DFT results

1. tetragonal SnAl2Ag9 (P4/mmm): DFT-r2SCAN density of electronic states at εF 0.30 per eV per atom
2. tetragonal ordered CaCu2As1.5P0.5 (P-4m2): DFT-r2SCAN density of electronic states at εF 0.32 per eV per atom
3. orthorhombic V4C2As (Pnma): DFT-r2SCAN density of electronic states at εF 0.53 per eV per atom
4. monoclinic BiBa6Se2Br3 (C2/m): r2SCAN+rVV10 density of electronic states at εF 0.37 per eV per atom
5. trigonal ordered Sr0.25Ca0.75Zn2 (P3m1): DFT-r2SCAN density of electronic states at εF 0.43 per eV per atom
6. tetragonal Ni4NbZr4P4 (I4/m): DFT-r2SCAN density of electronic states at εF 0.66 per eV per atom
7. Y4PTe2S (P2/m): r2SCAN+rVV10 density of electronic states at εF 0.36 per eV per atom
8. tetragonal magnesium germanide (P4/nmm): DFT-r2SCAN density of electronic states at εF 0.27 per eV per atom